DFT results

MgYAg6 in C2/m / r2SCAN-L (remark: doubtful: it includes the strain energy of another functional's geometry) / energy of formation -0.15 eV/atom
YGeBi (001) surface in Cmcm, 8.3 Å thick film / r2SCAN / surface energy 0.68 J/m2
Sr4PSe2 in P21/m, Sb_{P} defect, substitution level 1/4 / HSE06 / density of states within about 0.4 eV of the Fermi level 0.357 states/eV per atom
NbTaMgBa3O9 in P3m1, neutral V_{Ba} defect (site 3 of 3), 30-atom supercell, referenced to the pure elements / optPBE-vdW (remark: doubtful: it includes the strain energy of another functional's geometry) / defect formation energy 9.04 eV